First-principles data

crystal	case	method	remark	initial-state Zn 1s core-level shift (CLS) from the mean Zn binding energy in the defect-free film [eV]	ΔEB(Zn 1s, initial state) with respect to the same site in the defect-free cell [eV]
amorphous Ga-Zn oxide (Ga:Zn = 2:1)	Zn atom (bonded to 4 O; 2.52 Å from the defect) at interstitial H (charge -1; as a hydroxyl; nearest metals Ga at 2.5 Å, Zn at 2.5 Å, Zn at 2.5 Å, Zn at 2.6 Å and Ga at 2.7 Å)	r²SCAN	not checked against measurements; a learned potential made the glass; metals trap two of the electrons; includes a lasting rearrangement of the glass; without the cell's charged background, about 0.2 eV higher per unit of positive charge; with the core hole its sign may differ	0.21	0.25